When an extra O atom in amorphous Ta50Si20N30 (mean over cells) is calculated with r²SCAN (remark: not checked against measurements; the glass itself settled at a site, which makes this unsure; a learned potential made the glass), the zero-point correction to the solution energy at the most stable site (from triplet O2 gas) is 0.03 eV and the zero-point correction to the activation energy of diffusion is -0.01 eV.
When a single N atom inserted into amorphous WN (averaged over cells) is calculated with r²SCAN (remark: not checked against measurements; a cell of the glass isn't fully settled; a learned potential made the glass), the zero-point correction to the solution energy at the most stable site (from N2 gas) is 0.03 eV.
When a single N atom inserted into amorphous Ta2N (averaged over cells) is calculated with r²SCAN (remark: not checked against measurements; a learned potential made the glass), the zero-point correction to the solution energy at the most stable site (from N2 gas) is 0.03 eV.
We ran r²SCAN on an extra O atom in amorphous MoN (mean over cells) (remark: not checked against measurements; a most stable site has a host atom moved to another place, and a lower one may have been missed; a learned potential made the glass) and found that its zero-point correction to the solution energy at the most stable site (from triplet O2 gas) is 0.03 eV.
We ran r²SCAN on a single O atom inserted into amorphous Ti35Al15N50 (averaged over cells) (remark: not checked against measurements; a most stable site has a host atom moved to another place, and a lower one may have been missed; a learned potential made the glass) and found that its zero-point correction to the solution energy at the most stable site (from triplet O2 gas) is 0.04 eV.